Simulation summary

compound	symmetry	theory	remark	formation enthalpy [eV atom⁻¹]
In₃AlAs₂Sb₂	Cmm2	optB86b-vdW	doubtful: it includes the strain energy of another functional's geometry	-0.1
RhCu₂Al	I4/mmm	HSE06	-	-0.4